[r2SCAN+U shifted to the HSE06 gap] CrCaKO4 (space group P21/m): refractive index at long wavelengths = 1.79, electronic permittivity = 3.20, refractive index at 589 nm = 1.84, birefringence at long wavelengths = 0.069, birefringence at 589 nm = 0.064, onset of direct absorption at 1 per μm = 2.49 eV
[r²SCAN] La4MgZn2Ga (space group R-3m): interband ε2 (0.5 eV) = 36, interband ε2 (0.75 eV) = 31, interband ε2 (1 eV) = 30, interband ε2 (1.25 eV) = 31, interband ε2 (1.5 eV) = 29, interband ε2 (2 eV) = 24
[r²SCAN] Ga4ZnPd3Sr2 (space group P-4m2): states at the Fermi level = 0.45 per eV per atom
[r²SCAN] VZr (space group P4/nmm): mean Bader charge (Zr) = 0.42 e, mean Bader charge (V) = -0.39 e